According to hybrid DFT (HSE06), Sn_Ga near the a-HfO2/a-InGa3Zn2O8 interface (6.3 Å deep in a-InGa3Zn2O8, measured from interface 1) (remark: one site in one model; shallow levels aren't counted) has a stable charge across the gap of amorphous InGa3Zn2O8 of 1 e.
According to DFT (r2SCAN), an added Y atom in a-Ta4N5 (relaxed from the largest voids, site-averaged) (remark: this method missed its lab check; a learned potential made the glass; the glass settled further at some sites; single hops understate the barrier to diffusion) has a barrier of the easiest single hop of 2.23 eV and a solution energy at the easiest hop's saddle (against bulk Y) of 0.28 eV.
According to DFT (r2SCAN), Sn_In-H complex near the a-HfO2/a-In2O3 interface (0.3 Å deep in a-In2O3, measured from interface 1) (remark: one site in one model; its depth differs with its charge; not checked against measurements) has a passivation reaction energy (negative if exothermic) exchanging atoms with H2 molecules (Fermi level at mid-gap of amorphous In2O3) of -1.65 eV.
According to HSE06-D3(BJ)//r²SCAN+rVV10, the etch step (*N)2(*NH)Si(NH2) + H2O(g) → (*N)2Si(NH2)(OH) + *NH2 (H2O breaking the Si-N back bond (to *NH)) on a-Si3N4 with 4.3 NH2/nm² and 4.3 NH/nm² (Si site with initial Si-N bond lengths of 1.71, 1.71, 1.81 and 1.85 Å, cleavage of the 1.71 Å bond, 1.16 nm² surface cell) (remark: not checked against measurements; one patch of a glass that a learned potential made; one site of one small amorphous model; the surface is metastable, as it has a lower form) has an adsorption energy before reaction (negative if bound) of -0.69 eV and a reaction energy (from the separated reactants to the product, at the best site found) of 1.77 eV.
According to r²SCAN+rVV10, wurtzite GaN with Y on 8.33% of the cation sites ((0001) film at 0% biaxial strain, one quasi-random Ga44Y4N48 cell, single domain) has a clamped-ion piezoelectric constant e33 of -0.87 C/m², an internal-strain part of the piezoelectric constant e33 of 1.99 C/m² and a clamped-ion elastic constant C33 of 424 GPa.
According to LAK + defect scattering theory, a substitutional silicon impurity (Si_Ir) in iridium (Ir) (space group Fm-3m, #225) has a residual resistivity in the dilute limit of 4.11 μΩ cm per at.%.
According to scalar-relativistic CCSD(T), the Ni + Pb system (two neutral atoms in free space) (pair energy minus the sum of the isolated-atom energies, lowest state found) (remark: not checked against measurements; lacks spin-orbit coupling, which matters here) has an interaction energy (1 Å apart) of 193.1 eV, an interaction energy (1.1 Å apart) of 122.4 eV, an interaction energy (1.5 Å apart) of 19.03 eV, an interaction energy (1.6 Å apart) of 11.04 eV, an interaction energy (1.8 Å apart) of 2.579 eV and an interaction energy (2 Å apart) of -0.780 eV.
According to r²SCAN+rVV10, layered hexagonal (held flat) AlN with B on 4.17% of the cation sites (clamped to the wurtzite phase's (0001) plane at +1% biaxial strain, one quasi-random Al46B2N48 cell) has a mean Bader charge of Al of 2.53 e, a mean Bader charge of B of 2.30 e and a mean Bader charge of N of -2.52 e.